Simulation summary

symmetric Σ5 [001] tilt grain boundary on the (210) plane of CsCl-type RuAl containing W in place of Ru, 0.84 solute atoms per nm² by DFT-r2SCAN => shortest W-Ru distance 2.49 Å, shortest W-Al distance 2.58 Å, expansion normal to the boundary, relative to the clean one 0.02 Å